First-principles data

- CdMnTe₂ (space group Pmm2, no. 25): MACE-MPA-0 (machine-learned potential) (remark: not the ground state) B_0 38 GPa; vs experiment: Cd0.5Mn0.5Te (alloy, zincblende, F-43m): bulk modulus 40 GPa (ultrasonic)
- IrRhIn₂ (space group Fm-3m, no. 225): BEEF-vdW B_0 152 GPa